First-principles data

At the DFT (PBE) level, Sr₂HfTiO₆ (space group Pmm2, orthorhombic) (remark: without LO-TO splitting) shows a highest-frequency Γ mode without LO–TO splitting of 746 cm^-1.
At the PBE+D3 level, BiSbS₃ (space group R3m, rhombohedral) (remark: without LO-TO splitting) shows a highest-frequency Γ mode without LO–TO splitting of 272 cm^-1.